elementary step *BF → *B + *F on Rh(100); RPBE//rev-vdW-DF2 (remark: not checked against measurements); energy of reaction with all species adsorbed separately: 1.07 eV
H-transfer step from adsorbed OCHCH2CO to the Ir(100) surface, OCHCH2CO* → OCCH2CO* + H*; optB88-vdW//rev-vdW-DF2 (remark: not checked against measurements); energy of reaction with all species adsorbed separately: -0.49 eV